First-principles data

Within HSE06, rhombohedral SrBiFeTiO₆ (space group R3) is found to have a calculated smallest valence-to-conduction band separation at the same k-point of 3.67 eV.